Computed values

AlN(101̄0) surface with each top-layer Al capped by one NH₂ and each top-layer N by one H, band of the N-H stretch of weakly hydrogen-bonded NH bonded to Al and Hf (one mode per cell) at the reacting site before the step N-H* + N-Hf(NH2)3* → (N)2Hf(NH2)2* + NH3 (earlier: HfCl4 binds at N-H and loses Cl as HCl, then NH3 replaces the grafted group's Cl with NH2, releasing HCl (three times)), cell area 0.9 nm²
functional: r2SCAN+rVV10
band position (harmonic approximation): 3427 cm^-1
ω_harm (D in place of H): 2503 cm^-1

(101) surface of α-cristobalite SiO₂ with 4.9 Q³ silanols/nm², band of the Si-O stretch of OH bonded to Si (mixed with the bend of OH bonded to Si; motion of the slab's own bonds; the higher in wavenumber of 2 such; 4 modes per cell), cell area 1.6 nm²
functional: GGA-PBEsol
remark: such values missed their lab check in r2SCAN+rVV10
intensity-weighted band center in the harmonic approximation: 947 cm^-1

clean Ge(001)-2×1, band of the rock of GeH3 bonded to Ge (2 modes per cell) at the reacting site after the step GeH4(g) → GeH3* + H* (at the two atoms of one dimer (bare Ge and bare Ge)), 2.6 nm² cell
functional: rev-vdW-DF2
remark: the product may have lower forms
intensity-weighted band center in the harmonic approximation: 434 cm^-1

β-Si₃N₄(0001) with no adsorbed species, band of the symmetric C-H stretch of CH3 bonded to Si (one mode per cell) at the reacting site after the step SiMe3(NMe2) → SiMe3* + NMe2*, cell area 1.5 nm²
functional: GGA-PBEsol
remark: such values missed their lab check in r2SCAN+rVV10; the product may have lower forms
band position (harmonic approximation): 2954 cm^-1

alpha-Al2O3 (space group R-3c), La on Al's site next to interstitial O, charge 0, C1 symmetry, local vibrational mode: the 2nd highest of 2, mainly a stretch of Al-O
functional: RPBE at r2SCAN's lattice
remark: its lab check passed, but had no case like this; may lie within the host's longitudinal optical band
harmonic wavenumber ν̃: 893 cm^-1

CuAu-I ordered InGaAs2 (space group P-4m2), Si on In's site next to a vacancy of Ga, In and Ga in alternate (001) planes (the real alloy is mostly random), charge -2, C1 symmetry, local vibrational mode: the 2nd highest of 3
functional: r²SCAN
harmonic wavenumber ν̃: 339 cm^-1
vibrational wavenumber in the harmonic approximation using a cell with 64 sites and a single k point: 347 cm^-1
harmonic frequency with the defect's ²⁸Si replaced by ³⁰Si: 330 cm^-1

ferroelectric orthorhombic hafnia, H–Ti complex (Hᵢ–Ti_Hf), charge -2, C1 symmetry, local vibrational mode: the 3rd highest of 3
functional: RPBE at r2SCAN's lattice
harmonic wavenumber ν̃: 1067 cm^-1

iridium(111) carrying a quarter monolayer of oxygen in fcc hollows, (2×2), band of the C-C stretch of CH bonded to two C and Ru (mixed with the bend of CH bonded to two C and Ru; C-C stretch of CH2 bonded to two C; the highest in wavenumber of 4 such; one mode per cell) at the reacting site after the step Ru(EtCp)2 → C14H17Ru* + H* (Ru(EtCp)2 dissociates at a C-H bond of an ethyl's CH3), cell area 1.0 nm²
functional: rev-vdW-DF2
remark: such values missed their lab check in r2SCAN+rVV10; the product may have lower forms
band position (harmonic approximation): 1454 cm^-1

cubic yttria (space group Ia3̄), N–N complex (N_O–N_O), charge +4, C1 symmetry, local vibrational mode: the only one, mainly a stretch of N-N
functional: r²SCAN
remark: its lab check passed, but had no case like this
harmonic wavenumber ν̃: 2163 cm^-1
harmonic vibrational wavenumber after double ¹⁴N → ¹⁵N substitution of the defect's two N atoms: 2090 cm^-1

bare Mo(110) surface, band of the up-and-down vibration of H bonded to three Mo (mixed with the in-plane vibration of H bonded to three Mo; one mode per cell) at the reacting site after the step BH3 → BH2* + H*, cell area 1.1 nm²
functional: GGA-PBEsol
remark: such values missed their lab check in r2SCAN+rVV10; the product may have lower forms
band position (harmonic approximation): 1164 cm^-1

bare Al(111) surface, band of the antisymmetric Ru-C stretch of CH bonded to two C and Ru (mixed with the skeletal bend at CH bonded to two C and Ru; 2 modes per cell) at the reacting site after the step RuCp2 → Ru(C5H5)* + C5H5*, cell area 1.1 nm²
functional: GGA-PBEsol
remark: such values missed their lab check in r2SCAN+rVV10; the product may have lower forms
intensity-weighted band center in the harmonic approximation: 344 cm^-1

bare Ru(0001) surface, band of the bend of CH bonded to two C and Ru (mixed with the C-C stretch of CH bonded to two C and Ru; C-C stretch of CH bonded to two C; the 4th highest in wavenumber of 6 such; 2 modes per cell) at the reacting site before the step C5H5* + H* → CpH (earlier: CpH dissociates at a bond to H), cell area 1.0 nm²
functional: GGA-PBEsol
remark: such values missed their lab check in r2SCAN+rVV10
intensity-weighted band center in the harmonic approximation: 926 cm^-1

c-boron nitride, H–H complex (Hᵢ–Hᵢ), charge 0, C3v symmetry, local vibrational mode: the 3rd highest of 3, a bend or wag of H across its bond to B, 2-fold degenerate
functional: PBEsol at r2SCAN's lattice
harmonic wavenumber ν̃: 1829 cm^-1

copper(I) oxide (space group Pn3̄m), H–vacancy complex (Hᵢ–V_Cu), charge 0, C3v symmetry, local vibrational mode: the 3rd highest of 5, mostly of atoms other than the defect's H, in a phonon gap
functional: PBEsol at r2SCAN's lattice
remark: its lab check passed, but had no case like this; may depend on the cell's size and k-points
harmonic wavenumber ν̃: 477 cm^-1

OH-terminated amorphous InGaZnO₄ (6.9 OH nm⁻²), band of the bend of OH bonded to Ga and W (mixed with the W-F stretch of F bonded to W; the lower in wavenumber of 2 such; one mode per cell) at the reacting site after the step O-H* + WF6 → O-WF5* + HF, cell area 1.2 nm²
functional: r2SCAN+rVV10
remark: such values missed their lab check in r2SCAN+rVV10; one small patch, and a learned potential made the glass; the product may have lower forms
band position (harmonic approximation): 695 cm^-1

zinc telluride, vacancy–P complex (V_Te–P_Te), charge +1, Cs symmetry, local vibrational mode: the 2nd highest of 4
functional: PBEsol at r2SCAN's lattice
vibrational wavenumber in the harmonic approximation using a cell with 64 sites and a single k point: 344 cm^-1